ZnAg$_{5}$ (Pmmm, no. 47) / DFT-PBEsol / bulk modulus: 117 GPa
Ta$_{2}$AlLaO$_{8}$ (Cmmm, no. 65) / DFT-PBEsol (remark: without LO-TO splitting) / highest-frequency Γ mode without LO–TO splitting: 808 cm-1
CO$_{2}$ (R-3c, no. 167) / B3LYP / computed smallest valence-to-conduction band gap at the same k-point: 8.767 eV
Cu$_{3}$Ti (Pmmn, no. 59), uniaxial strain ∥ [100]: -1.5% / PET-OMAD-S (machine-learned potential) (remark: without LO-TO splitting) / highest-frequency Γ mode without LO–TO splitting: 273 cm-1